crystal, case, theory, remark, quadrupole coupling C_Q of ¹⁷O [MHz]
amorphous InGaZnO₄ quenched at 3 K/ps, "O atom (bonded to 2 In and 1 Ga at 1.83 to 2.12 Å), defect-free quenched configuration #7", HSE06 on r2SCAN geometries, such values missed their lab check; a learned potential made the glass, 5.50